Computed values

Task: estimate the r²SCAN+rVV10 result for Ba2PtIn2As3 (P-6m2).
Answer: crystal density 6.79 g cm⁻³, E_hull (compound itself excluded from the hull) 54 meV/atom, cohesive energy per atom 4.05 eV/atom and DOS at the Fermi level 0.38 per eV per atom

Task: estimate the r2SCAN meta-GGA result for vanadium monoxide (Cmcm).
Answer: crystal density 5.71 g cm⁻³, E_hull (compound itself excluded from the hull) 44 meV/atom and cohesive energy per atom 5.98 eV/atom
Measurements on VO (Fm-3m) find a density of 5.76 g/cm³ (288 to 298 K) and a cohesive energy of 1195 kJ/mol (heats of formation).

Q: What does r²SCAN+U give for potassium copper oxide (K3CuO2) (P4_2/mnm)?
A: The crystal density is 2.82 g cm⁻³ and the E_hull (compound itself excluded from the hull) is 13 meV/atom.

Task: estimate the r²SCAN+rVV10 result for Sb5Se5S2 (C2/m).
Answer: crystal density 5.47 g cm⁻³, E_hull (compound itself excluded from the hull) 87 meV/atom, cohesive energy per atom 3.01 eV/atom and DOS at the Fermi level 0.19 per eV per atom

Q: What does r²SCAN+U give for copper palladium oxide (CuPdO3) (C2/m)?
A: The crystal density is 6.87 g cm⁻³ and the E_hull (compound itself excluded from the hull) is -4 meV/atom.

Task: estimate the optB86b-vdW result for Sn4Sb2Te (R-3m).
Answer: crystal density 6.62 g cm⁻³, E_hull (compound itself excluded from the hull) 12 meV/atom and DOS at the Fermi level 0.24 per eV per atom

Q: What does r2SCAN meta-GGA give for Ba4Au2Sn21 (Fmm2)?
A: The crystal density is 6.38 g cm⁻³, the cohesive energy per atom is 3.40 eV/atom and the DOS at the Fermi level is 0.354 per eV per atom.

Q: What does r²SCAN+rVV10 give for niobium disulphide (C2/m)?
A: The crystal density is 4.46 g cm⁻³, the E_hull (compound itself excluded from the hull) is 38 meV/atom, the cohesive energy per atom is 5.47 eV/atom and the DOS at the Fermi level is 0.41 per eV per atom.
As measured, NbS2 (phase not stated) has a cohesive energy of 5.68 eV per atom. As measured, NbS2 (rhombohedral, R3m) has a density of 4.4 g/cm³ (298 K).

Task: estimate the r²SCAN+rVV10 result for gold molybdenum telluride (AuMo3Te3) (P6_3/m).
Answer: crystal density 8.17 g cm⁻³, E_hull (compound itself excluded from the hull) 112 meV/atom and cohesive energy per atom 4.30 eV/atom

Q: What does r²SCAN+U give for titanium sesquioxide (Pbcn)?
A: The crystal density is 4.57 g cm⁻³ and the E_hull (compound itself excluded from the hull) is 21 meV/atom.
In experiments on Ti2O3 (corundum type, R-3c), the density is 4486 kg/m³.

Q: What does r2SCAN meta-GGA give for potassium praseodymium cadmium sulfide (KPrCdS3) (R3m)?
A: The crystal density is 3.92 g cm⁻³ and the E_hull (compound itself excluded from the hull) is 27 meV/atom.

Task: estimate the r2SCAN meta-GGA result for inverse spinel Mg2SnO4 (Imma).
Answer: crystal density 4.76 g cm⁻³, E_hull (compound itself excluded from the hull) 10 meV/atom and cohesive energy per atom 5.08 eV/atom
In experiments on Mg2SnO4 (Fd-3m), the density is 4.74 g/cm³.